Computed values

Compound; Case; Functional; Remark; Oxygen-17 quadrupolar coupling C_Q [MHz]; EFG tensor asymmetry
low-density a-InGaZnO4 (ρ = 5.53 g/cm³); O atom (bonded to 2 In and 2 Zn at 1.92 to 2.30 Å), no defects, quench #8; r²SCAN; "such values missed their lab check; a learned potential made the glass"; 2.43; 0.85